Calculated properties

Formula  Symmetry  System  experimental value  Theory  Remark  Magnetic moment per atom [μB per atom]
TmMn2Ge2  I4/mmm  +3% biaxial strain parallel to (110)  -  DFT-PBEsol  -  1.11
CoAu2NiIn  P3m1  at the lattice parameters of CoAu2AgIn  -  DFT-r2SCAN  -  0.47
Co3Cu3Sn2  Pm  -  -  DFT-r2SCAN  doubtful: the cell isn't fully relaxed  0.42
Co3Si  Fm-3m  at the lattice parameters of Ru3Si  -  TASK  -  1.40
Zn3PrBi2  P-3m1  +1.2% biaxial strain parallel to (0001)  -  DFT-HSE06  -  0.35
VMnPt4Al2  P4mm  +0.75% [100]/[001] shear strain  -  DFT-PBEsol  -  0.00
C14H12CoN2O10  P-1  at p = 8 GPa  -  DFT (LDA)  -  0.00
Y2MnZrS6  R3  120° spin spiral  -  DFT (LDA)  -  0.00
FeMn3Pt3  P1  -  -  DFT-HSE06  -  0.00
BaYFeNiO5  P4mm  -  -  vdW-DF  -  0.62
La2MnO4  I4/mmm  -  -  DFT-PBEsol  -  0.51
Sr2MnReO6  Fm-3m  -  Sr2MnReO6 (double perovskite, P21/c): saturation moment per atom = 0.28 μB (4.2 K, at 5 T)  BEEF-vdW  doubtful  0.29